crystal & symmetry & method & calculated band-gap energy [eV] \\
\hline
sodium hydrosulfide & P2₁/m & hybrid DFT (HSE06) & 4.39 \\
AsGaInP & Pmm2 & optB88-vdW & 0.00 \\